r2SCAN0 predicts that the Laᵢ× defect in A-type lanthanum(III) oxide (30-atom supercell) has a computed largest eigenvalue gap in the neighborhood of the Fermi level of 4.497 eV and a computed occupied-unoccupied gap of 0.000 eV. Experimentally, undoped La2O3 (P-3m1) has a band gap of 6.0 eV.
PBE gives the (010) surface plane of ZrPtSi (Pnma) (slab thickness = 7.8 Å) a vacuum work function of 4.39 eV.
LDA gives the (010) surface plane of Hg₆SeTe₅ (Cm) (slab thickness = 6.8 Å) an electron affinity (EA) of 4.51 eV.
PBE predicts that the (100) surface plane of HfZrO₄ (HZO) (I4̄m2) (slab thickness = 8.0 Å) (remark: doubtful: it includes the strain energy of another functional's geometry) has a specific surface energy of 0.91 J m-2.
rigid-ion Morse (force field) predicts that the (100) surface plane of perovskite magnesium metagermanate (slab thickness = 5.1 Å) has a specific surface energy of 1.75 J m-2.
MACE-MPA-0 (machine-learned potential) gives Na₂NbSbO₆ (R3) a bulk modulus K of 69 GPa.
PBEsol+D3(BJ) predicts that the (11-20) surface of Cd2SSe (P3m1) (6.4 Å film) has an electron affinity (EA) of 4.16 eV.
PBEsol gives the (112̄0) surface plane of RuMo (R3̄m) (slab thickness = 5.5 Å) a computed Eg of 0.00 eV. When bulk Mo0.5Ru0.5 (alloy) is measured, the band gap is 0 eV (a metal, no gap).